Calculated properties

[DFT-r2SCAN] In5N2As3 (I-4m2): mean atomic volume = 22 Å^3/atom
[HISS+SOC] L12 Pt3In (Pm-3m): DOS within ~0.2 eV of E_F = 0.514 states/eV per atom, average electron speed at the Fermi level = 4.463 10⁵ m/s